Crystal & Space group & System & Theory & Result \\
\hline
Fe3MoSi2 & P4/mmm & ε = +1.6% along [001], all other strain components zero & r²SCAN & lowest optical phonon at the zone centre (negative if imaginary) 142.4 cm⁻¹ \\
IrIn6 & P4/mmm & -1.5% biaxial strain in the (110) plane & r²SCAN & lowest optical phonon at the zone centre (negative if imaginary) 20.35 cm⁻¹ \\
Ti4P5 & I4/m & - & r²SCAN & lowest optical phonon at the zone centre (negative if imaginary) 144.9 cm⁻¹ \\
TaAlCa2O6 & Fm-3m & - & SevenNet-l3i5 (machine-learned potential) & lowest optical phonon at the zone centre (negative if imaginary) -184.7 cm⁻¹ \\
AgPdHf2 & P4/mmm & in the unit cell of Lu2PdAg & MACE-MPA-0 (machine-learned potential) & lowest optical phonon at the zone centre (negative if imaginary) -32.24 cm⁻¹ \\
ScAg2F5 & Immm & external pressure of 1.5 GPa & GGA-PBEsol & lowest optical phonon at the zone centre (negative if imaginary) 59.24 cm⁻¹; mean electronic relative permittivity 3.200; long-wavelength refractive index (mean over directions) 1.789 \\
Ga5Hf & Cmmm & in the unit cell of HfAl5 & GGA-PBEsol & lowest optical phonon at the zone centre (negative if imaginary) 56.48 cm⁻¹ \\
D0a Cu3Ti & - & - & GGA-PBEsol & lowest optical phonon at the zone centre (negative if imaginary) 117.7 cm⁻¹ \\